{"formula": "CO2-III", "xc": "OFR2", "hole mass (harmonic mean over directions) [m_e]": 3.229}
{"formula": "C7H4BrNS", "sg": "P2_1, No. 4", "case": "under 3 GPa", "xc": "r2SCAN+D3(BJ)", "hole mass (harmonic mean over directions) [m_e]": 2.141}